compound	symmetry	functional	PDOS(EF) of calcium 3d orbitals per eV per atom of Ca	PDOS(EF) of copper 3d orbitals per eV per atom of Cu	PDOS(EF) of zinc 3d orbitals per eV per atom of Zn
Ca2CuZn	P4/mmm	r2SCAN	0.72	0.067	0.006